First-principles data

According to r²SCAN, ordered Ba$_{0.5}$Ca$_{0.5}$WO$_{4}$ [I-4, #82] (under 10 GPa) has a theoretical energy gap of 4.62 eV.

According to r²SCAN, ZnHgSeTe [P3m1] (on the lattice of CdHgSeTe) has a theoretical energy gap of 0.00 eV.

According to PBEsol+D3(BJ), ordered Na$_{2}$AgSb$_{0.5}$As$_{0.5}$ [Amm2, #38] has a theoretical energy gap of 0.59 eV.

According to HSE06, Sn$_{3}$S$_{2}$Se$_{4}$ [P-3m1, #164] (ordered P-3m1 structure with 17% unlike-atom pairs) has a theoretical energy gap of 1.39 eV.

According to PBE+D3(BJ), AlIn$_{5}$N$_{6}$ [P-4m2, #115] ((001) in-plane biaxial strain of +2.25%) (remark: doubtful: the gap is so narrow that the bands may be crossed or inverted) has a theoretical energy gap of 0.02 eV.

According to GGA-PBEsol, Sn$_{2}$Zn$_{3}$Pt$_{3}$ [P-6m2, #187] ((0001) in-plane biaxial strain of +1.5%) has a theoretical energy gap of 0.00 eV.

At the LDA+U level, Ti$_{2}$N$_{2}$O [Cmc2$_{1}$, #36] shows a theoretical energy gap of 2.12 eV.

At the HSEsol level, a two-dimensional crystal of BiSbSe$_{3}$ (biaxial in-plane strain ε = +2%) shows a theoretical energy gap of 0.77 eV.

According to HSE06@PBE, Ge$_{3}$Cl$_{8}$ [P2$_{1}$/c, #14] (uniaxially strained by +0.8% along [010]) has a theoretical energy gap of 2.43 eV.

At the HSE06@PBE level, Sr$_{4}$P$_{2}$O [I4/mmm, #139] (lattice parameters set to Sr$_{4}$As$_{2}$O values) shows a theoretical energy gap of 2.14 eV.

In experiments on unstrained Ga2Y (C32, P6/mmm), the band gap is 0 eV (a metal, no gap). According to WC, Ga$_{2}$Y [P6/mmm, #191] (uniaxially strained by +3% along [0001]) has a theoretical energy gap of 0.00 eV.

According to PW91+SOC, TaTiS$_{4}$ [Cmmm, #65] has a theoretical energy gap of 0.00 eV.

According to HSE03, ordered AlP$_{0.5}$As$_{0.5}$ [P-4m2, #115] has a theoretical energy gap of 1.76 eV.

At the GGA-PBEsol level, Ag$_{3}$PO$_{3}$ [R3c, #161] shows a theoretical energy gap of 1.24 eV.

According to GGA-PBE, WVSi2 [Pmm2] (+2.4% biaxial strain in the (010) plane) has a theoretical energy gap of 0.00 eV.

At the GGA-PBEsol level, potassium hexabromoselenate(IV) [Fm-3m, #225] (+1% [110] uniaxial strain, lateral dimensions fixed) shows a theoretical energy gap of 1.55 eV.